Calculated properties

| Formula | Symmetry | System | Method | Remark | Result |
|---|---|---|---|---|---|
| a-Ga2O3 | - | H atom (neighbours Ga at 1.57 Å (which has 3 O), Ga at 1.85 Å (4 O); nearest O at 2.28 and 2.29 Å) at interstitial H (charge -1; as H on metal; nearest metals Ga at 1.6 Å, Ga at 1.8 Å, Ga at 2.8 Å, Ga at 2.8 Å and Ga at 3.0 Å) | LAK on r2SCAN geometries | such values missed their lab check, which had only other elements; a learned potential made the glass; usually not the lowest form at this charge; includes a lasting rearrangement of the glass | quadrupolar coupling C_Q(²H) 0.093 MHz; quadrupole asymmetry parameter η 0.22 |
| the reaction Co(Me-amd)2* → Co(Me-amd)* + Me-amd* on Si-terminated CoSi2(111) precovered with 5.4 CH3 per nm² | - | 1.49 nm² cell, Me-amd: N,N'-dimethylacetamidinate | harmonic transition-state theory on RPBE//rev-vdW-DF2 | the barrier may be far too high, as the path may not begin at the reactant's lowest pose; the surface itself rearranges; the barrier may be far too high, as the top wasn't joined to the reactant; no saddle, as the path falls straight to the products; may be too fast, as any rise to the separated fragments isn't counted | log10(reaction probability per collision from the gas) at 300 °C, site blocking by the layer ignored -22.4 |
| gas-phase ligand-exchange reaction SiHF3 + AlH3 → SiH2F2 + AlH2F | - | - | r2SCAN-D4//ωB97X-D3(BJ) | not checked against measurements | reaction enthalpy ΔH_r (298 K) -28.0 kJ/mol |
| magnesium diffusing along a symmetric Σ3 (112)[1-10] tilt boundary in FCC aluminum | - | - | r²SCAN | this method missed its lab check | relative stability of substitutional Mg (energy above the lowest-energy Mg state there) 0.00 eV; excess energy of the Mg_Al–V_Al defect complex over the most favorable Mg state there 0.50 eV; ΔE_int for Mg (interstitial or interstitialcy, relative to the most stable Mg state there) 0.81 eV |
| H interstitial in the interfacial region of amorphous SiO2 on the (010) surface of β-Ga2O3 | - | 5.3 Å into the β-Ga2O3 from interface 2, bonded to 1 O at charge +1, bonded to 1 O at charge -1 | r²SCAN | one site in one model; one charge is only metastable; the H stays a proton, with its electrons on the stack's own atoms; the same calculation in HSE06 missed its lab check | defect transition energy (+1/-1) measured upward from the top of the β-Ga2O3 valence band 3.27 eV |
| rhombohedral YOF | R-3m | palladium on the yttrium site | r2SCAN with HSE06 band edges | a further charge may be stable | maximum stable charge state, q_max 1 e; lowest thermodynamically stable charge state -3 e |
| Si | - | substitutional platinum impurity adjacent to the fluorine interstitial, global-minimum configuration found for each charge state | HSE06 | - | (0/-) level relative to the valence band maximum 0.74 eV; pressure coefficient of ε(0/-1) − E_V -34 meV/GPa; pressure coefficient of E_C − ε(0/-1) 16 meV/GPa |
| reconstructed, initially unterminated m-HfO2(001) with S substituting for O (0.9 per nm²) | - | recoil ejection of HfS from the surface, outward normal recoil on the HfS moiety as a whole, bridging ligands shared with neighbours included, surface coordination 5 Hf-O/2 S-Hf, Hf 0.88 Å down from the highest atom, 1.06 nm² surface cell, 0 K | r2SCAN molecular dynamics | not checked against measurements; the threshold for a recoil of one of its atoms alone could be quite different | threshold energy for recoil ejection of Hf in the form of HfO2S 21.0 eV |
| CO(ads) on RuAl(110) with Al/Ru termination | - | - | optB88-vdW//rev-vdW-DF2 | the same calculation in rev-vdW-DF2 missed its lab check on binding energies | adsorption Gibbs free energy ΔG_ads(T, p) at T = 200 °C and p = 10 Pa, harmonic approximation -1.06 eV; adsorption Gibbs free energy ΔG_ads(T, p) at T = 300 °C and p = 10 Pa, harmonic approximation -0.83 eV; adsorption Gibbs free energy ΔG_ads(T, p) at T = 400 °C and p = 10 Pa, harmonic approximation -0.61 eV |
| amorphous oxide with a metal composition of In:Ga:Zn = 1:1:2 | - | In atom (bonded to 4 O and 1 H; to 4 O without the defect; 2.15 Å from the defect) at an O vacancy with one H 2.2 Å away (charge -1; as H on metal; the missing O was bonded to 2 Ga and 1 Zn; the metals nearest to the vacant site are Ga at 1.6 Å, Zn at 1.7 Å, Ga at 2.7 Å, Zn at 3.1 Å and Zn at 3.2 Å) | r²SCAN | such values missed their lab check, which had only other elements; a learned potential made the glass; metals trap two of the electrons, and in HSE06 such forms are almost never as stable as charge +1; includes a lasting rearrangement of the glass; the sign means little, as η is near 1 | ¹¹⁵In NMR quadrupolar coupling parameter C_Q -211 MHz; quadrupole asymmetry parameter η 0.96 |
| atomic Nb adsorbed on Si-terminated NbSi2(10-12) precovered with 9.8 Si per nm² | - | surface cell area 1.53 nm² | RPBE//rev-vdW-DF2 | the same calculation in rev-vdW-DF2 missed its lab check on clean surfaces; the surface itself rearranges | E_f vs. bulk Nb -1.02 eV; change in adsorbate binding energy from the clean surface (positive = weakened, negative = strengthened) -1.18 eV |
| W growth on W(110) by thermal ALD, half-cycle A: WO2Cl2, half-cycle B: SiH(CH3)3 | - | doses: 10 Pa for 2 s then 100 Pa for 10 s, with 5 s purges | a mean-field microkinetic model on r2SCAN+rVV10//rev-vdW-DF2 (worse than guessing on published processes) | this model missed its lab check; some by-products' volatility is assumed; saturation is unsure, as dense layers rebuild the surface; no growth of W, with solid SiO2 favoured; that may be false, as this functional puts deposition too far uphill; not yet steady | net GPC (W, 400 °C) 0.00 atoms/nm² |
| GaN | - | iron on the gallium site adjacent to sulfur on the nitrogen site, charge 0, spin 2, about Cs symmetry, nucleus: S with 3 Ga at 2.23 to 2.24 Å and 1 Fe at 2.29 Å, part of the defect, 2.29 Å from the atom with the most spin | r2SCAN on HSE06 geometries | - | ³³S NQCC 5.48 MHz; ∫(ρ↑ − ρ↓) dV over the atom's Voronoi cell 0.066 electrons |
| amorphous oxide with a metal composition of In:Ga:Zn = 1:4:1 | - | Ga atom (bonded to 4 O; 3.57 Å from the defect) at an O vacancy holding one H (charge -1; as H on metal; the missing O was bonded to 1 In, 1 Ga and 1 Zn; nearest metals Ga at 1.5 Å, In at 1.8 Å, Zn at 2.3 Å, In at 3.4 Å and Ga at 3.6 Å) | r²SCAN | not checked against measurements; a learned potential made the glass; metals trap two of the electrons, and in HSE06 such forms are almost never as stable as charge +1; without the cell's charged background, about 0.2 eV higher per unit of positive charge; with the core hole its sign may differ | initial-state Ga 1s core-level binding energy shift relative to the Ga average in the defect-free film -0.21 eV; ΔE_B(Ga 1s, initial state) with respect to the same site in the defect-free cell -0.03 eV |
| polar orthorhombic HfO2 (space group Pca2_1) with 6.25% of the cations replaced by Si and 6.25% by Sn | - | cell and ions relaxed to zero stress, single Hf28Si2Sn2O64 SQS cell, single-domain state, 1 along the long axis, 3 along P measured from the fluorite phase | LDA | not checked against measurements; the polar phase is strongly distorted | e33 piezoelectric coefficient -2.12 C/m2; e31 piezoelectric coefficient -1.91 C/m2; e32 piezoelectric coefficient -1.17 C/m2; e15 piezoelectric coefficient -0.30 C/m2; e24 piezoelectric coefficient 0.97 C/m2 |
| hexagonal (wurtzite) ZnO(0001), hydroxylated with 5.6 bridging OH per nm² | - | reaction O-H* + O-ZnCl* → (O)2Zn* + HCl (later ligand exchange; following O-H* + ZnCl2 → O-ZnCl* + HCl; the grafted Zn is bonded to one O and one OH of the surface), 1.08 nm² supercell | r2SCAN+rVV10 | the polar slab has an unscreened field; the saddle may be that of another motion | saddle-point distance R(H···Cl) of the bond formed in the reaction 1.28 angstrom; saddle-point distance R(Zn···O) of the bond formed in the reaction 1.75 angstrom; saddle-point distance R(O···H) of the bond broken in the reaction 4.47 angstrom; transition-state Zn-Cl bond length, shorter of the two bonds broken 2.74 angstrom; transition-state Zn-Cl bond length, longer of the two bonds broken 4.04 angstrom |
| hydroxyl-terminated α-Al2O3(1-102) (4.1 terminal + 4.1 bridging OH per nm²) | - | ordered monolayer of the silanetriol C18H40O3Si (O-H* + R-Si(OH)3 → O-Si(OH)2R* + H2O, R = octadecyl), packing density 4.11 molecules/nm², 1 per supercell | rev-vdW-DF2 | this kind of calculation missed its lab check; such tilts were far too large; the silanes aren't cross-linked | cant angle of the chains from the surface normal 47 deg |
| As2Se3 | C2/m | barium on the arsenic site, at the 4i position with 6 Se nearest neighbours at 2.68 Å on average | DD-RSH-CAM | this method missed its lab check | maximum stable charge state, q_max 1 e; lowest thermodynamically stable charge state -1 e |
| Cl/Ge(111) | - | reaction P(SiH3)3(g) + Cl* → P(SiH3)2* + SiH3Cl(g) (exchange with a surface group; the two bonds swap partners) at a surface Ge atom, 1.25 nm² surface cell | HSE06-D3(BJ)//r2SCAN+rVV10 | not checked against measurements; a higher saddle may lie on the way; the saddle covers only part of the step | activation barrier relative to the adsorbed state 1.76 eV; transition-state energy relative to the separated reactants 1.33 eV; barrier for the back reaction of the adsorbed products 1.76 eV; energetic span of the reaction path, desorption included (largest rise from any state to a later one) 1.76 eV |
| SiH2Cl2* → SiH2Cl* + Cl* elementary reaction on Si-terminated IrSi ((011) facet, axes b < a < c) with an F precoverage of 5.1 per nm² | - | surface cell area 1.57 nm² | r2SCAN+rVV10//rev-vdW-DF2 | the same calculation in rev-vdW-DF2 missed its lab check on clean surfaces' barriers; only an estimate, as no saddle converged; the clean surface's value is doubtful; it binds differently on the clean surface | coverage-induced shift of the transition-state energy from its clean-surface value, both relative to the gas phase 0.50 eV |
| amorphous SiOₓ with x = 1.75 (modelled as Si40O70) | - | reaction Si-Si + HCl → Si-Cl + H-Si of one molecule with one Si-Si bond, at one 2.38 Å bond picked as typical, with the attacked Si bonded to 3 O and 1 Si, and the leaving Si to 3 O and 1 Si at angles of 107°, 108° and 118° to the bond, in the product | r2SCAN+rVV10 | the glass is a bond-switching model | internuclear distance r(Si–Si), attacked atom to leaving atom 3.41 angstrom; interatomic distance from the attacked Si center to the Cl of the reacting molecule 2.04 angstrom; d(Cl_molecule–H_transferred) 2.68 angstrom; distance of the transferred hydrogen atom from the leaving silicon atom 1.44 angstrom |
| reaction Ru(CH3)Cp(CO)2* + O* → Ru(CH2)Cp(CO)2* + OH* on Ru(0001) precovered with 10.1 O per nm² | - | surface cell area 1.59 nm² | harmonic transition-state theory on rev-vdW-DF2 | this method missed its lab check on clean surfaces' barriers; the barrier may be too high, as the path starts above the reactants' lowest state; may be too fast, as any rise to the separated fragments isn't counted | log10 of the forward rate constant in site⁻¹ s⁻¹ at 200 °C and unit coverages -3.1; log10 of the forward rate constant in site⁻¹ s⁻¹ at 300 °C and unit coverages 0.1; log10 of the forward rate constant in site⁻¹ s⁻¹ at 400 °C and unit coverages 2.4 |
| thermal ALD of CuAl2 on Al/Cu-terminated θ-CuAl2(101) from Cu(acac)2, then AlCl3, then H2 | - | doses: 10 Pa for 2 s then 100 Pa for 10 s then 100 Pa for 10 s, with 5 s purges, acac: acetylacetonate | a mean-field microkinetic model on optB88-vdW//rev-vdW-DF2 (worse than guessing on published processes) | this model missed its lab check; growth from the precursor alone may be false; the precursor already loosens a ligand as it lands; the model has no sink for the precursor's carbon, so any that stays limits growth; some by-products' volatility is assumed; saturation is unsure, as dense layers rebuild the surface; no growth of CuAl2, with solid Al2O3 favoured; that may be false, as this functional puts deposition too far uphill | net GPC (Al, 100 °C) 0.00 atoms/nm²; net GPC (Cu, 100 °C) 0.00 atoms/nm² |
| H2(ads) → 2 H(ads) on Al/Sc-terminated Al3Sc(111), CH3 precoverage 8.6 nm⁻² | - | surface cell area 1.16 nm² | harmonic transition-state theory on RPBE//rev-vdW-DF2 | - | lg(k_fwd/s⁻¹) at 200 °C 2.2; lg(k_fwd/s⁻¹) at 300 °C 3.5; lg(k_fwd/s⁻¹) at 400 °C 4.4; log10(k_rev/s⁻¹) at 300 °C, per site at unit coverages 1.8; log10(reaction probability per collision from the gas) at 300 °C, site blocking by the layer ignored -8.7 |